Simulation summary

When a bromine atom occupying a sulfur lattice site (Br_S) in Bi4 S9 Sb2 in C2/c, No. 15 is calculated with r2SCAN+rVV10, against HSE06's band edges, the donor level below the CBM is 0.36 eV, the acceptor level above the VBM is 1.56 eV and the ionisation energy of the defect's deepest level with respect to the closer band edge is 0.36 eV. When an antimony atom occupying a sulfur lattice site (Sb_S) in AgZn3GaS5 (silver zinc gallium sulfide) in P1, No. 1 is calculated with r2SCAN, against HSE06's band edges, the donor level below the CBM is 2.11 eV, the acceptor level above the VBM is 1.23 eV and the ionisation energy of the defect's deepest level with respect to the closer band edge is 1.23 eV. We ran r2SCAN, against HSE06's band edges on a chromium atom occupying a silicon lattice site (Cr_Si) in wurtzite SiC and found that its donor level below the CBM is 2.76 eV, its acceptor level above the VBM is 2.60 eV and its ionisation energy of the defect's deepest level with respect to the closer band edge is 0.56 eV. When interstitial H in CuIn2AsS2 in I-4m2 is calculated with a hydrogen-like model (on r2SCAN's band mass) (remark: a hydrogen-like estimate), the donor level below the CBM is 0.01 eV and the ionisation energy of the defect's deepest level with respect to the closer band edge is 0.01 eV. We ran r2SCAN, against HSE06's band edges on a molybdenum atom occupying a tantalum lattice site (Mo_Ta) in Li4Ta3NbO12 (lithium tantalum niobium oxide) in R3, No. 146 and found that its donor level below the CBM is 1.52 eV, its acceptor level above the VBM is 3.83 eV and its ionisation energy of the defect's deepest level with respect to the closer band edge is 1.52 eV. We ran r2SCAN, against HSE06's band edges on Cr on Ag's site in Ag2CdSiS4 in I-42m and found that its donor level below the CBM is 0.87 eV, its ionisation energy of the defect's deepest level with respect to the closer band edge is 0.87 eV, its defect emission peak energy is 1.00 eV and its classical barrier for nonradiative carrier capture is 1.08 eV. When nitrogen in an interstitial position (N_i) in Ag2 Ga2 S1 Se3 in C2, No. 5 is calculated with r2SCAN, against HSE06's band edges, the donor level below the CBM is 1.16 eV, the acceptor level above the VBM is 1.60 eV and the ionisation energy of the defect's deepest level with respect to the closer band edge is 0.48 eV. When interstitial Cd in Al2SiTe in I-42d is calculated with r2SCAN, against HSE06's band edges, the donor level below the CBM is 0.57 eV and the ionisation energy of the defect's deepest level with respect to the closer band edge is 0.67 eV.